formula, symmetry, case, functional, result
hexagonal InGaSe₂, "P6₃mc, #186", "two-dimensional (2D) nanosheet, 1 layer thick", PBE+D3(BJ), mean nearest-neighbour (NN) spacing 2.574 Å; z_max − z_min of the atomic positions 5.132 Å; length of lattice vector a 3.892 Å
orthorhombic CoNiSi₂(010) slab, "Pmc2₁, #26", film thickness 5.8 Å, DFT-PBEsol, mean nearest-neighbour (NN) spacing 2.210 Å; film thickness t from the outermost nuclear positions 4.778 Å; separation of the closest pair of atoms 2.180 Å
Sn3SeTe2, P-3m1, "(11-20) surface, 6.7 Å film", DFT-PBE, mean nearest-neighbour (NN) spacing 3.021 Å; film thickness t from the outermost nuclear positions 4.362 Å; separation of the closest pair of atoms 2.891 Å
rhombohedral CaGa₂As₂(112̄0) slab, "R3̄m, #166", film thickness 6.1 Å, DFT-PBE, mean nearest-neighbour (NN) spacing 2.534 Å; film thickness t from the outermost nuclear positions 4.276 Å; separation of the closest pair of atoms 2.374 Å
tetragonal CaAgNiP₂(100) slab, "I4̄m2, #119", film thickness 8.1 Å, DFT-PBEsol, mean nearest-neighbour (NN) spacing 2.380 Å; film thickness t from the outermost nuclear positions 6.833 Å; separation of the closest pair of atoms 2.187 Å
Bi, -, "(11-20) film, about 9 Å thick, with Sn for the outermost Bi", DFT-PBE, mean nearest-neighbour (NN) spacing 3.006 Å; z_max − z_min of the atomic positions 6.591 Å; distance from a substituent to the closest unsubstituted atom of the slab 3.006 Å
hexagonal BiTeCl, "P6₃mc, #186", "two-dimensional (2D) nanosheet, 4 layers thick", PBE+D3(BJ), mean nearest-neighbour (NN) spacing 2.973 Å; z_max − z_min of the atomic positions 22.17 Å; mean interlayer spacing ⟨d⟩ 6.259 Å
MoO3-II, P21/m, "sheet, 2 layers", rev-vdW-DF2, mean nearest-neighbour (NN) spacing 1.769 Å; z_max − z_min of the atomic positions 13.49 Å; mean interlayer spacing ⟨d⟩ 7.183 Å
BN, -, "(110) surface slab, approximately 9 Å thick, with In on the outermost B sites", DFT-PBE, mean nearest-neighbour (NN) spacing 1.653 Å; z_max − z_min of the atomic positions 9.410 Å; distance from a substituent to the closest unsubstituted atom of the slab 2.265 Å
Pb2SeTe, Pmc21, "(110) surface, 12.7 Å film", DFT-PBEsol, mean nearest-neighbour (NN) spacing 2.948 Å; film thickness t from the outermost nuclear positions 9.767 Å; separation of the closest pair of atoms 2.841 Å
WN, -, "(11-20) film, about 7 Å thick, with Ta for the outermost W", DFT-PBE, mean nearest-neighbour (NN) spacing 2.142 Å; z_max − z_min of the atomic positions 5.645 Å; distance from a substituent to the closest unsubstituted atom of the slab 2.102 Å
Mg₃Sn, -, "(0001) surface slab, approximately 10 Å thick, with Cd on the outermost Mg sites", DFT (LDA), mean nearest-neighbour (NN) spacing 3.066 Å; z_max − z_min of the atomic positions 7.722 Å; distance from a substituent to the closest unsubstituted atom of the slab 3.098 Å
rhombohedral MgCd₃S₂Te₂(112̄0) slab, "R3m, #160", film thickness 10.8 Å, DFT-PBEsol, mean nearest-neighbour (NN) spacing 2.574 Å; film thickness t from the outermost nuclear positions 9.702 Å; separation of the closest pair of atoms 2.373 Å
orthorhombic RuB₂(100) slab, -, film thickness 14.2 Å, DFT-PBEsol, mean nearest-neighbour (NN) spacing 1.903 Å; film thickness t from the outermost nuclear positions 12.69 Å; separation of the closest pair of atoms 1.705 Å
ZrO2, P42/nmc, "(101) surface, 8.8 Å film", DFT-r2SCAN, mean nearest-neighbour (NN) spacing 2.065 Å; film thickness t from the outermost nuclear positions 7.563 Å; separation of the closest pair of atoms 2.030 Å
hcp Ag(112̄0) slab, "P6₃/mmc, #194", film thickness 8.8 Å, DFT-PBE, mean nearest-neighbour (NN) spacing 2.855 Å; film thickness t from the outermost nuclear positions 7.150 Å; separation of the closest pair of atoms 2.850 Å
monoclinic NaNiSe₂(001) slab, "C2/c, #15", film thickness 7.3 Å, DFT-PBEsol, mean nearest-neighbour (NN) spacing 2.399 Å; film thickness t from the outermost nuclear positions 6.092 Å; separation of the closest pair of atoms 2.192 Å
LaLuO₃, -, "(112̄0) surface slab, about 8 Å thick, orientation given in the ordered crystal's axes, with yttrium in place of the outermost lanthanum", DFT-PBE, mean nearest-neighbour (NN) spacing 2.156 Å; z_max − z_min of the atomic positions 5.862 Å; distance from a substituent to the closest unsubstituted atom of the slab 2.124 Å
hexagonal InGaO₃(101̄0) slab, "P6₃/mmc, #194", film thickness 11.5 Å, DFT-PBEsol, mean nearest-neighbour (NN) spacing 1.971 Å; film thickness t from the outermost nuclear positions 10.75 Å; separation of the closest pair of atoms 1.828 Å
Hg2SeTe, R3m, "(11-20) surface, 6.7 Å film", DFT-PBEsol, mean nearest-neighbour (NN) spacing 2.659 Å; film thickness t from the outermost nuclear positions 5.017 Å; separation of the closest pair of atoms 2.596 Å
3C-GaP(110) slab, -, film thickness 9.6 Å, DFT-PBEsol, mean nearest-neighbour (NN) spacing 2.338 Å; film thickness t from the outermost nuclear positions 8.103 Å; separation of the closest pair of atoms 2.319 Å
orthorhombic SnGeSe₂, "Pmc2₁, #26", "two-dimensional (2D) nanosheet, 1 layer thick", rVV10, mean nearest-neighbour (NN) spacing 2.664 Å; z_max − z_min of the atomic positions 2.739 Å; length of lattice vector a 4.157 Å; length of lattice vector b 4.466 Å
tetragonal Pt₂Si(101) slab, "I4/mmm, #139", film thickness 6.6 Å, DFT-PBEsol, mean nearest-neighbour (NN) spacing 2.395 Å; film thickness t from the outermost nuclear positions 4.430 Å; separation of the closest pair of atoms 2.362 Å
orthorhombic ZrTiSi₂(010) slab, "Pmn2₁, #31", film thickness 13.5 Å, DFT-PBE, mean nearest-neighbour (NN) spacing 2.523 Å; film thickness t from the outermost nuclear positions 11.98 Å; separation of the closest pair of atoms 2.416 Å